Task: estimate the G0W0@ωB97X-D3(BJ)//ωB97X-D3(BJ) result for gaseous Ti(NEt2)2 (name: bis(diethylamido)titanium) (remark: not checked against measurements).
Answer: binding energy of occupied level 1 (counted from the highest, with levels of like energy grouped) 5.8 eV, binding energy of occupied level 2 (counted from the highest, with levels of like energy grouped) 6.5 eV, binding energy of occupied level 3 (counted from the highest, with levels of like energy grouped) 7.7 eV, binding energy of occupied level 4 (counted from the highest, with levels of like energy grouped) 8.0 eV, binding energy of occupied level 5 (counted from the highest, with levels of like energy grouped) 10.3 eV and binding energy of occupied level 6 (counted from the highest, with levels of like energy grouped) 10.5 eV